Calculated properties

[ωB97M-V//ωB97X-D3(BJ)] gas-phase dissociation C2HF3 → CF2=CH + F, parent molecule: trifluoroethylene (remark: not checked against measurements): bond cleavage energy at 0 K = 5.18 eV
[ωB97M-V/SMD//B3LYP-D4] NH4⁺-assisted Sn–O cleavage by aqueous HF2⁻ in the Sn(OH)3-OSn(OH)3 model of SnO2, extra explicit H2O: 3, etchant: 1 mol/L, preassociated, pathway: metal binds incoming ligand first (remark: this method missed its lab check; the change with temperature is unreliable; the metal has fewer neighbors than in many solids, so may react far more easily than its film; the metal may hold too few waters; ωB97M-V's barriers on metals are below measured ones; forms with a further bridge, which can be much lower, were left out): maximum Gibbs energy rise from the reactants or any minimum to a later transition state at 80 °C = 54.7 kJ/mol, log10 k (Eyring, per bond, k in s⁻¹, 80 °C, 1 M preassociated etchant) = 4.8
[HSE06] 4H-silicon carbide, boron substitutional on carbon complexed with a boron substitutional on carbon (BC–BC), 4H polytype, charge +1, spin 1/2, on the quasi-cubic site of C and the quasi-cubic site of C, about C1 symmetry, nucleus: C with 4 Si at 1.88 to 1.90 Å, 3.24 Å from the atom with the most spin (remark: probably depends on the cell's size): ¹³C isotropic hyperfine parameter a_iso = 4.54 MHz, ¹³C anisotropic hyperfine parameter b (A∥ = a + 2b) = 5.41 MHz, atomic spin population (Voronoi partitioning) = 0.047 electrons, s contribution to the site's PAW-sphere spin magnetisation = 0.002 electrons, p contribution to the site's PAW-sphere spin magnetisation = 0.029 electrons
[r²SCAN+rVV10] (Fe_Ti–V_O) defect associate at the 180° domain wall lying in the (100) plane of tetragonal PbTiO3, with a and b clamped to SrTiO3, charge +1, defect at (0.5, 0.5, 0.5) and (0.5, 0, 0.5) of the non-polar parent's cell, one defect per 65 Å² of wall (remark: not checked against measurements; uncorrected for its images' field, which can attract the wall): trapping energy of the defect at the domain wall, positive if attractive = 0.287 eV, energy difference between the two domains (absolute value) = 0.000 eV
[CCSD(T)//ωB97X-D3(BJ)] the gas-phase dissociative ionization e⁻ + BF3(NHMe2) → BF3 + HNMe2⁺ + 2 e⁻ (remark: not checked against measurements): 0 K thermochemical threshold energy = 9.51 eV
[rev-vdW-DF2 on r²SCAN+rVV10 geometries] porous carbon-doped oxide (SiCOH) with a methyl-to-silicon ratio of 2:3 (Si27C18O45H54 supercell), reaction Si-O + NH3 → Si-NH2 + H-O of one molecule with one Si-O bond, site selected as typical, Si–O distance 1.62 Å, first shell of 3 O and 1 C for the attacked Si and 2 Si for the leaving O, Si–O–Si = 152° (remark: not checked against measurements; the glass is a bond-switching model): ΔE(free molecule + empty glass → pre-reaction complex) = -0.36 eV
[LAK on r²SCAN geometries] amorphous In-Ga-Zn oxide (In:Ga:Zn = 2:1:2), O atom (bonded to 1 In, 1 Ga and 1 Zn; 3.11 Å from the defect) at an O vacancy (charge 0; the missing O was bonded to 2 In and 2 Zn; nearest metals Zn at 1.8 Å, In at 1.9 Å, Zn at 2.2 Å, In at 2.5 Å and In at 2.9 Å) (remark: such values missed their lab check; a learned potential made the glass; it may ionize in a larger cell): ¹⁷O NMR quadrupolar coupling parameter C_Q = -4.16 MHz
[B2GP-PLYP-D3(BJ)//ωB97X-D3(BJ)] gas-phase dissociative ionization e⁻ + Ta(OEt)3 → Ta(OEt)2⁺ + OEt + 2 e⁻ (remark: not checked against measurements; a ground state's spin is unsure; a structure keeps a stray imaginary mode): 0 K thermochemical threshold energy = 11.36 eV
[ωB97X-D3(BJ)] gaseous CH2FCHF, name: 1,2-difluoroethyl radical: zero-point energy = 1.289 eV, lowest harmonic vibrational wavenumber = 137 cm^-1, harmonic wavenumber of the highest-frequency mode = 3227 cm^-1
[rev-vdW-DF2] CH2N adsorbate on the Al termination of θ-CuAl2(001) with an existing nitrogen adlayer of 8.2 atoms nm⁻², in-plane cell area 1.46 nm² (remark: the surface itself rearranges; the layer rearranges into a higher form than its reference, and a lower one may exist; the search may have missed a lower arrangement of the layer; may include a further rebuilding of the surface): total net Bader charge summed over the adsorbate atoms = -2.17 e, change in work function due to adsorption = -0.15 eV, highest-frequency harmonic mode of the adsorbate = 2915 cm^-1
[r²SCAN+rVV10] antipolar o-Hf0.5Zr0.5O2 (Pbca) with Ti substituted at 6.25% of the cation sites, zero stress, one Hf15Zr15Ti2O64 special quasirandom structure (SQS) (remark: not checked against measurements): ΔE vs. Pca2_1 = -13.9 meV per formula unit
[LAK on r²SCAN geometries] amorphous InGaZnO4 cooled from the melt at 270 K/ps, O atom (bonded to 3 In and 1 Zn; 3.37 Å from the defect) at an O vacancy holding two H (charge 0; as two H on metals; the missing O was bonded to 2 In and 2 Zn; nearest metals Zn at 1.8 Å, Zn at 2.0 Å, In at 2.2 Å, Ga at 3.4 Å and Ga at 3.5 Å) (remark: such values missed their lab check; a learned potential made the glass; includes a lasting rearrangement of the glass): ¹⁷O NMR quadrupolar coupling parameter C_Q = -2.03 MHz
[optB88-vdW//rev-vdW-DF2] C–O bond cleavage in chemisorbed CO, leaving C and O adatoms on Ir(111) (remark: the same calculation in rev-vdW-DF2 missed its lab check): activation barrier relative to the adsorbed reactant = 3.23 eV, ETS − E(gas-phase reactant) = 1.10 eV
[ωB97M-V//ωB97X-D3(BJ)] gas-phase dissociative electron attachment e⁻ + WCpH → WCp + H⁻ (remark: not checked against measurements; a ground state's spin is unsure; a structure keeps a stray imaginary mode): 0 K thermochemical threshold energy = 2.86 eV
[scalar-relativistic r²SCAN] isolated neutral Cl–Ag diatomic system, for the lowest-energy unrestricted determinant found: ⟨S**2⟩ at r = 1.2 Å = 0.00, ⟨S**2⟩ at r = 1.3 Å = 0.00, ⟨S**2⟩ at r = 1.4 Å = 0.00, ⟨S**2⟩ at r = 1.5 Å = 0.00, ⟨S**2⟩ at r = 1.6 Å = 0.00, ⟨S**2⟩ at r = 1.8 Å = 0.00
[r²SCAN+rVV10] O-deficient, Sc-doped monoclinic HfO2 (P21/c), 18.8% of cation sites holding Sc and 4.69% of O sites empty for charge neutrality, zero stress, one Hf26Sc6O61 special quasirandom structure (SQS): Sc effective coordination number = 6.0, average bond length of Sc = 2.117 Å, Hf effective coordination number = 6.5, average bond length of Hf = 2.117 Å, O effective coordination number = 3.4, average bond length of O = 2.118 Å
[LAK on r²SCAN geometries] a-In–Ga–Zn–O with cation ratio In:Ga:Zn = 1:2:1, H atom (neighbours Zn at 1.61 Å (which has 2 O), Ga at 1.96 Å (5 O); nearest O at 2.52 and 2.57 Å) at an O vacancy holding two H (charge 0; as two H on metals; the missing O was bonded to 1 Ga and 3 Zn; nearest metals Zn at 1.7 Å, Zn at 1.9 Å, Zn at 1.9 Å, Ga at 2.4 Å and In at 3.5 Å) (remark: such values missed their lab check, which had only other elements; a learned potential made the glass; includes a lasting rearrangement of the glass): ²H quadrupole coupling C_Q (eQV_zz/h) = 0.061 MHz, ηQ = 0.18
[r²SCAN+rVV10] Si(111), with one H on each top Si atom, band of the antisymmetric Hf-Cl stretch of Cl bonded to Hf (2 modes per cell) at the reacting site after the step Si-H* + HfCl4 → Si-HfCl3* + HCl, 1.2 nm² cell (remark: the product may have lower forms): bond length averaged over the stretching bonds = 2.298 Å, longitudinal Cartesian force constant between the bonded atoms = 16.4 eV/Å²
[optB88-vdW//r²SCAN+rVV10] a-SiO2 with a surface OH coverage of 4.1 per nm², reaction O-[C4H12NSi]* + Ru(EtCp)2 → O-Ru(EtCp)* + [C4H12NSi]EtCp (Ru(EtCp)2 = bis(ethylcyclopentadienyl)ruthenium) at a full inhibitor layer of bis(dimethylamino)dimethylsilane (bound by SiMe2(NMe2)2 + H* → SiC4H12N* + C2H7N; 2.1 per nm²), A = 1.45 nm² per cell (remark: not checked against measurements; from a constrained structure, not a true saddle; one patch of a glass that a learned potential made; the slab has a lower form): apparent barrier (transition state vs. separated reactants) = 3.01 eV, activation barrier from the adsorbed state = 4.12 eV
[r2SCAN] zinc-blende gallium phosphide (space group F-43m, No. 216), molybdenum substitutional on gallium (MoGa) (remark: the spin is unsure): no. of unpaired e⁻ (charge +1) = 2, no. of unpaired e⁻ (charge 0) = 1, no. of unpaired e⁻ (charge -1) = 0.0, m_loc(Mo), q = +1, PAW-sphere projection = 1.59 Bohr magnetons, m_loc(Mo), q = 0, PAW-sphere projection = 0.79 Bohr magnetons
[ωB97M-V//ωB97X-D3(BJ)] gas-phase dissociative electron attachment e⁻ + TeCl(NMe2) → TeCl + NMe2⁻ (remark: not checked against measurements): 0 K thermochemical threshold energy = 1.45 eV
[HSE06] sinoite (disilicon dinitride oxide), hydrogen interstitial complexed with an oxygen-on-nitrogen antisite (H(i)–O(N)), charge -1, spin 1/2, about C1 symmetry, nucleus: H with 1 Si at 1.47 Å, part of the defect, 2.75 Å from the atom with the most spin (remark: this charge is never the stable one): ¹H Fermi contact coupling = 63.3 MHz, ¹H dipolar hyperfine coupling T (A∥ = a_iso + 2T) = 4.03 MHz, atomic spin population (Voronoi partitioning) = 0.084 electrons, s contribution to the site's PAW-sphere spin magnetisation = 0.016 electrons, p contribution to the site's PAW-sphere spin magnetisation = 0.001 electrons
[PBEsol] vacancy-compensated Gd-doped Pca2₁ Hf0.5Zr0.5O2, Gd on 6.25% of cation sites and vacancies on 1.56% of O sites, (001) film, biaxial strain ε = -1%, one quasi-random cation arrangement in a Hf15Zr15Gd2O63 cell (remark: not checked against measurements): εr^S (static, mean) = 23.6, static dielectric constant perpendicular to the film plane at constant strain = 25.4, average high-frequency dielectric constant ε∞ = 5.26, static dielectric tensor component ε11 at fixed strain, with 1 along the long axis a = 20.5, clamped static relative permittivity along b = 24.8, εcc(0) at fixed strain, c being the polar axis = 25.4
[r²SCAN+rVV10//rev-vdW-DF2] the reaction Ir(cod)Cp(g) → Ir(s) + 35/4 C(s) + 17/4 CH4(g), cod: 1,5-cyclooctadiene (remark: this method missed its lab check, putting depositions too far uphill): electronic energy change of the reaction, ΔE = -5.90 eV, free energy change of the reaction at 200 °C, 1 bar of each gas = -8.21 eV, free energy change of the reaction at 300 °C, 1 bar of each gas = -8.64 eV, free energy change of the reaction at 400 °C, 1 bar of each gas = -9.05 eV
[HSE06 on r²SCAN geometries] amorphous Ga2O3, metal with a share of the trapped electrons at interstitial H (charge -1; with two electrons trapped on metals) (remark: such values missed their lab check; a learned potential made the glass; most sites include a lasting rearrangement of the glass; most sites are probably less stable than at charge +1): mean abs(C_Q) of ⁷¹Ga for 29 sites with Ga as that atom = 27.5 MHz, lowest gallium-71 quadrupolar coupling magnitude C_Q across 29 sites where the atom is gallium = 12.8 MHz, max abs(C_Q) of ⁷¹Ga for 29 sites with Ga as that atom = 47.7 MHz, 1σ site-to-site scatter of the unsigned ⁷¹Ga quadrupole coupling C_Q (e²qQ/h) for 29 sites where the atom in question is Ga = 7.8 MHz, size of the quadrupole coupling C_Q of ⁷¹Ga (mean over the 20 sites where it's bonded to 3 O) = 28.1 MHz, size of the quadrupole coupling C_Q of ⁷¹Ga (mean over the 8 sites where it's bonded to 4 O) = 23.4 MHz
[r²SCAN+rVV10 on r²SCAN geometries] one additional Mg atom in normal-density a-SiO2 (bond-switching model), defect charge +1, EF at mid-gap, mean over cells (lowest-energy site in each) (remark: not checked against measurements; the glass is a bond-switching model): solution energy referenced to bulk Mg = 0.45 eV, dissolution energy with respect to a free Mg atom = -1.37 eV
[r²SCAN ΔSCF on HSE06 geometries] SiO2/Si(001) stack (structure 2), Si atom (bonded to 1 H at 1.50 Å, 2 O at 1.64 Å and 1 Si at 2.28 Å; bonded to the added H; 0.4 Å into the amorphous SiO2 from the interface) at interstitial H (charge 0; spin moment 1 μB; 0.1 Å into the Si from the interface) in a stack (remark: atoms' shifts narrowly missed their lab check; one small model of the interface; the mean of any spin-split line; the frozen core made Si's shifts 12% too large in test molecules): Si 2p chemical shift relative to the same atom in the absence of the defect = -0.07 eV
[r²SCAN ΔSCF on r²SCAN+rVV10 geometries] hydroxylated monoclinic ZrO2(-111) surface (4.5 bridging OH/nm²), C atom (in C6H13S; bonded to 2 H and 2 C; one of 4 alike) of reacted HexSH (split into C6H13S (on Zr) and H (on O)), adsorbed at a surface density of 0.75 × 10¹⁴ per cm² (remark: its lab check passed, but had no case like this; other products may be lower): C 1s XPS peak position on a binding-energy scale zeroed at the adsorbate-free surface's vacuum level and calibrated with one measured line = 289.22 eV
[ωB97M-V/SMD//B3LYP-D4] the first intermediate in the aqueous cleavage of the B-O bond of B(OH)2-OSi(OH)3 (a cluster model of borosilicate glass) by HCl, 3 further explicit waters, etchant at 1 mol/L, its parts already together, associative path; at this point: adduct: B-O WBO (bond to leaving group) = 0.82, IAO partial charge of the central B = 0.76 e, leaving O atom charge (IAO) = -0.89 e, B-Cl Wiberg bond order (new bond) = 0.75
[r2SCAN] wurtzite AlN with Mg on 25% of the cation sites and Ta on 12.5% of the cation sites, (0001) film at +3% biaxial strain, one quasi-random Al30Mg12Ta6N48 cell (remark: the same calculation in r2SCAN+rVV10 missed its lab check; functionals disagree widely): squared thickness-mode coupling factor k_t² = 38.4 %
[r2SCAN] interstitial O in amorphous In-Ga-Zn oxide (In:Ga:Zn = 1:1:2), at a site where it rests at charge 0 as a peroxide ion, with O bonded to Ga at 2.13 Å, Zn at 2.16 Å, In at 2.22 Å, and O bonded to Ga at 1.91 Å, Zn at 2.10 Å, Zn at 2.11 Å, Fermi level at the conduction band minimum, against ½O2 (remark: a learned potential made the glass; not checked against measurements, and a related check on crystals missed; one site in one model): E_form, charge state 0 = 0.93 eV
[HSE06 ΔSCF on r²SCAN+rVV10 geometries] pristine (0001) facet of α-phase Al2O3, Cl atom (bonded to Zr) of intact adsorbed ZrCl4, adsorbed at a surface density of 0.73 × 10¹⁴ per cm² (remark: its lab check passed, but had no case like this): Cl 2p3/2 XPS peak position on a binding-energy scale zeroed at the adsorbate-free surface's vacuum level and calibrated with one measured line = 203.30 eV